Simulation summary

In2AlGaSe4 (No. 1), -0.8% biaxial strain in the (001) plane / DFT (PBEsol) / lowest zone-centre optic mode frequency (negative when imaginary) 14.04 cm-1
BBr3 (No. 176) / PET-OMAD-S+D3(BJ) (machine-learned potential) / lowest zone-centre optic mode frequency (negative when imaginary) 42.22 cm-1
ZrO2 (No. 137), +4.5% shear strain between [100] and [001] / DFT (r2SCAN) / lowest zone-centre optic mode frequency (negative when imaginary) 109.0 cm-1 / orientationally averaged electronic relative permittivity εr,∞ 5.056 / orientationally averaged refractive index in the long-wavelength limit 2.249; vs observed: ZrO2 (tetragonal, P42/nmc): refractive index 2.05 (film, visible region, approximate); unstrained ZrO2 (tetragonal, P42/nmc): electronic permittivity 4.9 (average over directions)
alpha-nitrogen (N), at 1.5 GPa / SevenNet-0+D3(BJ) (machine-learned potential) (remark: doubtful: the result may have an error that comes from the set-up or the analysis) / lowest zone-centre optic mode frequency (negative when imaginary) -39.53 cm-1
Sr4Se2BrCl3 (No. 8) / DFT (r2SCAN) / lowest zone-centre optic mode frequency (negative when imaginary) 60.92 cm-1 / orientationally averaged electronic relative permittivity εr,∞ 3.388 / orientationally averaged refractive index in the long-wavelength limit 1.841
MgScTa (No. 156) / PET-MAD-S 1.6 (machine-learned potential) / lowest zone-centre optic mode frequency (negative when imaginary) 98.45 cm-1
AuO (No. 88) / DFT (r2SCAN) / lowest zone-centre optic mode frequency (negative when imaginary) 48.71 cm-1 / orientation-averaged phonon thermal conductivity at room temperature 10.70 W/m-K / in-plane (⊥ c) lattice thermal conductivity at room temperature 10.25 W/m-K / lattice thermal conductivity parallel to c (300 K) 11.60 W/m-K / mean phonon thermal conductivity κph at room temperature, excluding phonon-isotope scattering 10.71 W/m-K
PbSiN2 (No. 122), on the lattice of CaSiN2 / DFT (PBEsol) / lowest zone-centre optic mode frequency (negative when imaginary) -233.9 cm-1
In2Al4P3As3 (No. 156), +2% biaxial strain in the (0001) plane, other dimensions held / hybrid DFT (HSE06) / lowest zone-centre optic mode frequency (negative when imaginary) 40.26 cm-1
ScCuSi (No. 194) / DFT (r2SCAN) (remark: doubtful) / lowest zone-centre optic mode frequency (negative when imaginary) -149.5 cm-1
Na2K2SSe (No. 99) / PET-OMat-S (machine-learned potential) / lowest zone-centre optic mode frequency (negative when imaginary) -85.82 cm-1
BaFeRhP2 (No. 119), +0.5% uniaxial strain along [001] / DFT (r2SCAN) / lowest zone-centre optic mode frequency (negative when imaginary) 85.03 cm-1